DFT results

gallium(III) nitride (GaN), Sr on the Ga site (Sr(Ga)), q = -1 by DFT-r2SCAN → displacement of Sr from the lattice site 0.01 Å